Compound & Symmetry & Theory & Energy of formation [eV per atom] \\
\hline
V$_3$C$_2$ & Cmcm & PBEsol & -0.60 \\
Sc$_2$YLaO$_8$ & Cm & SevenNet-0 (machine-learned potential) & -2.83 \\